Calculated properties

Crystal & Space group & System & Functional & Remark & Result \\
\hline
C$_{4}$H$_{6}$N$_{6}$S$_{3}$ & C2/c & - & SevenNet-0+D3(BJ) (machine-learned potential) & - & energy of formation 0.0 eV/atom \\
C6Cl4O2 & P21/c & +1.5% biaxial strain in the (001) plane, other dimensions held & r2SCAN+rVV10 & doubtful & hole mass (harmonic mean over directions) 2.704 m_e \\